At the optB88-vdW//rev-vdW-DF2 level, SiHCl2 bound to the Si-terminated (210) face of TiSi (unit cell with b < c < a) (remark: the same calculation in rev-vdW-DF2 missed its lab check) shows a ΔEf (vs. HCl(g), SiH4(g), H2(g)) of -3.07 eV.
At the r²SCAN+rVV10//rev-vdW-DF2 level, incoming O atom adsorbed on Mo(110) with 10.7 CO per nm² already on the surface (1.12 nm² cell) (remark: the same calculation in rev-vdW-DF2 missed its lab check on clean surfaces) shows an energy of formation from H2O(g) and H2(g) of -1.15 eV and a change in adsorption energy relative to the clean surface (positive = weaker binding) of 0.76 eV.
According to DFT-r2SCAN, interstitial O in amorphous In-Ga-Zn oxide (In:Ga:Zn = 4:2:3) (at a site where it rests at charge 0 as a peroxide ion, with O bonded to In at 2.11 Å, In at 2.29 Å, and O bonded to In at 2.17 Å, In at 2.21 Å, Fermi level at the conduction band minimum, against ½O2) (remark: a learned potential made the glass; not checked against measurements, and a related check on crystals missed; a single hole may be bound too weakly; one site in one model) has an E_form, charge state -1 of 0.52 eV.
According to r²SCAN+rVV10//rev-vdW-DF2, SiClF2 adsorbed on Si-terminated IrSi(011) (axes b < a < c) (remark: the same calculation in rev-vdW-DF2 missed its lab check; some starts fell apart, so it may be short-lived) has a formation energy referenced to gas-phase HF, SiH4, HCl and H2 of -5.22 eV.
At the optB88-vdW//rev-vdW-DF2 level, adsorbed SiHF on Ru(0001) (remark: the same calculation in rev-vdW-DF2 missed its lab check; a bond is so stretched that an adsorbate may be little more than its pieces; some starts fell apart, so it may be short-lived) shows a ΔEf (vs. HF(g), SiH4(g), H2(g)) of -3.05 eV.
At the optB88-vdW//rev-vdW-DF2 level, CF2C(O)CC(CF3)O adsorbed on the Al-terminated θ-CuAl2(001) surface (remark: the same calculation in rev-vdW-DF2 missed its lab check) shows a formation energy referenced to gas-phase H2O, CH4, HF and H2 of 6.84 eV.
At the rev-vdW-DF2 level, cyclo[C(CH3)CH2CH2CHCH] adsorbed on Ir(211) (remark: this method missed its lab check) shows an energy of formation from CH4(g) and H2(g) of 3.13 eV.
According to optB88-vdW//rev-vdW-DF2, cyclo-CCHCH2CHCHCH adsorbed on Co(0001) (remark: the same calculation in rev-vdW-DF2 missed its lab check) has an energy of formation from CH4(g) and H2(g) of 5.90 eV.